Calculated properties

Sc2Ge2O5 [P-3m1] by HSE => theoretical band gap 1.69 eV
PbCdH4 [P4/mmm], at 8 GPa by r²SCAN => density of electronic states g(E) within roughly 0.2 eV on either side of the Fermi level 0.071 states/eV per atom
TaGe [P63/mmc], at 4 GPa, started as wurtzite by vdW-DF-cx => density of electronic states g(E) within roughly 0.2 eV on either side of the Fermi level 0.774 states/eV per atom, average Fermi velocity 4.230 10⁵ m/s, enthalpy relative to the zinc-blende phase -736.6 meV/atom
TlInTe5 [C2] by GGA-PBEsol => GH 14.06 GPa, E_VRH 33.91 GPa, maximum zone-centre phonon frequency ω_max of the modelled cell 180.3 cm⁻¹, energy relative to the I-4 ordering with 100% unlike pairs -1.249 meV/atom
ordered In0.75Al0.25N [Pm], -1.5% (100) biaxial strain by r²SCAN => conduction-band effective mass 0.11 mₑ
VReS4 [P-6m2], +1.5% biaxial strain in the (0001) plane by PBE+D3(BJ) => average volume per atom 16.6 Å³/atom
SnCdSeTe [R3m] by rVV10 => average volume per atom 28.8 Å³/atom
Mn2S3O8 [C2/c] by PBE+U => lattice constant a 13.56 Å, lattice constant b 5.450 Å, lattice parameter c 12.04 Å, β (conventional cell) 102.9 degrees
RuCo3NiSi10 [Cm], at 4 GPa by MACE-MPA-0 (machine-learned potential) => average volume per atom 13.2 Å³/atom
1T-tin diselenide, ε_[11-20] = +0.5%, uniaxial by PBE+D3 => wavenumber of the lowest-lying optical phonon at the Brillouin zone centre (negative if imaginary) 119.8 cm⁻¹
In2GaAlN4 [P3m1], P3m1 atomic arrangement with 20% mixed pairs by MACE-MPA-0+D3(BJ) (machine-learned potential) => average volume per atom 13.3 Å³/atom
zinc oxide [P42/mnm], +3% (001) biaxial strain by HSE06@PBE => theoretical band gap 2.42 eV [observed: unstrained ZnO (phase not stated): band gap = 3.4 eV (bulk, experimental value)]